Compound, System, Functional, Remark, E − E_Pca2_1 [meV per formula unit]
"antipolar Pbca phase of HfO2 with 6.25% of the cations replaced by Al, another 6.25% by Sc and 3.12% of the O atoms removed for charge compensation", "zero stress, one Hf28Al2Sc2O62 special quasirandom structure (SQS)", DFT (PBEsol), not checked against measurements, -5.6
"tetragonal (P42/nmc) ZrO2 with Gd on 6.25% of the cation sites, Ce on 3.12% of the cation sites and compensating vacancies on 1.56% of the O sites", "stress-free, one quasi-random Zr29Gd2CeO63 cell", DFT (r2SCAN), the same calculation in r2SCAN+rVV10 missed its lab check, 1.7
t-ZrO2 (space group P42/nmc) with uncompensated vacancies on 6.25% of the O sublattice, "Zr32O60 supercell, cell shape and volume relaxed to zero stress", DFT (LDA), the same calculation in r2SCAN+rVV10 missed its lab check, -10.9
antipolar orthorhombic (Pbca) HfO2 with Sc on 3.12% of the cation sites and Nb on 3.12% of the cation sites, "stress-free, one quasi-random Hf30ScNbO64 cell", HSE06 on r2SCAN+rVV10 geometries, not checked against measurements, -12.7
"Y-doped t-Hf0.5Zr0.5O2 (P42/nmc) with 6.25% cation substitution, 1.56% charge-compensating and 1.56% uncompensated O vacancies per O site", "zero stress, one Hf15Zr15Y2O62 special quasirandom structure (SQS)", r2SCAN+rVV10, this method missed its lab check, 11.9
"HfO2 in the centrosymmetric orthorhombic Pbcn structure with aluminum and titanium substituting for 6.25% and 3.12% of the cations, respectively, and charge-balancing vacancies at 1.56% of the oxygen positions", "zero stress, one Hf29Al2TiO63 special quasirandom structure (SQS)", DFT (r2SCAN), not checked against measurements, 7.4
P21/c HfO2 with 12.5% of the cations replaced by Sc and 12.5% by Ta, "zero stress, one Hf24Sc4Ta4O64 special quasirandom structure (SQS)", HSE06 on r2SCAN+rVV10 geometries, not checked against measurements, -69.0
P21/c ZrO2 with 9.38% of the cations replaced by Al and 9.38% by V, "zero stress, one Zr26Al3V3O64 special quasirandom structure (SQS)", DFT (PBEsol), not checked against measurements; the polar phase is strongly distorted, -51.2
t-phase HfO2 (P42/nmc) with 12.5% Yb (cation-site basis) and 3.12% compensating O vacancies (O-site basis), "zero stress, one Hf28Yb4O62 special quasirandom structure (SQS)", DFT (r2SCAN), "the same calculation in r2SCAN+rVV10 missed its lab check; the tetragonal cell is distorted, and is tetragonal only on average", -4.9
Sn-doped Pbcn ZrO2 (25 cat.% Sn), "zero stress, one Zr24Sn8O64 special quasirandom structure (SQS)", r2SCAN+rVV10, not checked against measurements, 9.2
Yb-doped monoclinic HfO2 (P21/c) with Yb on 6.25% of cation sites and charge-compensating vacancies on 1.56% of O sites, "zero stress, one Hf30Yb2O63 special quasirandom structure (SQS)", DFT (PBEsol), not checked against measurements, -53.1
Sc-doped monoclinic HfO2 (P21/c) with Sc on 12.5% of cation sites and charge-compensating vacancies on 3.12% of O sites, "zero stress, one Hf28Sc4O62 special quasirandom structure (SQS)", DFT (LDA), not checked against measurements, -45.4
tetragonal (P42/nmc) ZrO2 co-doped with 12.5 at.% In and 12.5 at.% Ta (cation basis), "zero stress, one Zr24In4Ta4O64 special quasirandom structure (SQS)", DFT (r2SCAN), the same calculation in r2SCAN+rVV10 missed its lab check; the tetragonal cell has distorted in this method, 22.9
P21/c monoclinic HfO2 with 12.5% Gd and 6.25% Ge cation-site substitution and 3.12% compensating O-site vacancies, "zero stress, one Hf26Gd4Ge2O62 special quasirandom structure (SQS)", DFT (PBEsol), not checked against measurements; a more distorted form of the stress-free monoclinic phase is lower, -17.0
"oxygen-deficient monoclinic ZrO2 (P21/c) with Sr at a cation fraction of 6.25%, compensating vacancies at 3.12% of the oxygen positions and plane-by-plane dopant filling of contiguous cation planes normal to the polar cell's b axis", "Zr30Sr2O62 supercell, cell shape and volume relaxed to zero stress", HSE06 on r2SCAN+rVV10 geometries, not checked against measurements, -32.0
Er-doped monoclinic ZrO2 (P21/c) with Er on 12.5% of cation sites and charge-compensating vacancies on 3.12% of O sites, "zero stress, one Zr28Er4O62 special quasirandom structure (SQS)", r2SCAN+rVV10, not checked against measurements; a more distorted form of the stress-free polar phase is lower, -30.4